Computed values

DFT (LDA) predicts that IrCuAl2 in P3m1 has a DOS near EF (about ±0.2 eV) of 0.402 states/eV per atom and a mean carrier speed at the Fermi energy of 6.483 10⁵ m/s.
DFT-PBEsol predicts that a 2D sheet of ZnSiSe3 has a DOS near EF (about ±0.2 eV) of 0.242 states/eV per atom.
DFT-PBEsol predicts that L12 Pt3In has a DOS near EF (about ±0.2 eV) of 0.751 states/eV per atom, a mean carrier speed at the Fermi energy of 3.918 10⁵ m/s, an arithmetic mean of the Voigt and Reuss shear moduli of 76.37 GPa, a Young's modulus E in the Hill approximation of 206.2 GPa, a stiffness matrix element C11 of 300.3 GPa and a stiffness matrix element C12 of 194.2 GPa.
DFT (LDA) predicts that Pd in Fm-3m (at 1.5 GPa) has a DOS near EF (about ±0.2 eV) of 2.182 states/eV per atom and a mean carrier speed at the Fermi energy of 2.937 10⁵ m/s.
optB88-vdW gives WTi2 in I4/mmm (-1.5% isotropic strain within the (001) plane) a DOS near EF (about ±0.2 eV) of 1.636 states/eV per atom and a mean carrier speed at the Fermi energy of 2.873 10⁵ m/s.
DFT-PBEsol gives AgSbTeSe in R3m (constrained to the AuSbTeSe lattice) (remark: doubtful) a DOS near EF (about ±0.2 eV) of 0.192 states/eV per atom.
PBEsol+SOC predicts that Cu2ZrP2 in P-3m1 (uniaxial [0001] strain of +2.4%) has a DOS near EF (about ±0.2 eV) of 0.159 states/eV per atom.
DFT-PBEsol gives Fe5CoPtNi in P4/mmm (uniaxial [010] strain of -1.6%) a DOS near EF (about ±0.2 eV) of 1.001 states/eV per atom, a spin polarisation of the electronic states near the Fermi level of -39.29 %, a largest single-site spin moment (m_max) of 2.599 μ_B, a strain energy per atom of 0.477 meV/atom and a σ (uniaxial, tension positive) of -0.744 GPa.
DFT-r2SCAN predicts that Bi2TiAlO6 in Fm-3m (remark: doubtful) has a DOS near EF (about ±0.2 eV) of 0.348 states/eV per atom.
PBE+D3(BJ) gives AuTe2I in Pmma (+3% isotropic strain within the (010) plane) (remark: doubtful) a DOS near EF (about ±0.2 eV) of 0.119 states/eV per atom.
DFT (LDA) gives Os4Li3Si3 in C2/m (remark: doubtful: the average over energy may be far from the value at the Fermi level itself, and can even change the other way) a DOS near EF (about ±0.2 eV) of 0.527 states/eV per atom.
DFT-PBE predicts that A15 Nb3Sb (remark: doubtful) has a DOS near EF (about ±0.2 eV) of 0.493 states/eV per atom.
DFT-PBEsol gives Heusler Ni2MnSn in Fm-3m a DOS near EF (about ±0.2 eV) of 0.642 states/eV per atom, a mean carrier speed at the Fermi energy of 4.460 10⁵ m/s, a spin polarisation of the electronic states near the Fermi level of -27.18 % and a largest single-site spin moment (m_max) of 3.437 μ_B.
DFT-r2SCAN predicts that PbSrTa2O6 in P4/mmm (+1.5% biaxial strain in the (110) plane) has a DOS near EF (about ±0.2 eV) of 0.364 states/eV per atom, a strain energy per atom of 4.647 meV/atom and an average in-plane normal stress (+ tensile, − compressive) of 3.684 GPa.
r2SCAN+rVV10 gives TiVN2 in P-6m2 (at 4 GPa) a DOS near EF (about ±0.2 eV) of 0.508 states/eV per atom and a mean carrier speed at the Fermi energy of 2.947 10⁵ m/s.
DFT-r2SCAN predicts that TiAu2 in I4/mmm has a DOS near EF (about ±0.2 eV) of 0.463 states/eV per atom, a mean carrier speed at the Fermi energy of 3.264 10⁵ m/s, a spin polarisation of the electronic states near the Fermi level of 45.01 % and a largest single-site spin moment (m_max) of 0.458 μ_B.